We ran PBE+D3(BJ) on a two-dimensional crystal of MoSeTe (2L, parallel, top-layer Te over bottom-layer Se) (remark: doubtful) and found that its ionization energy is 5.47 eV.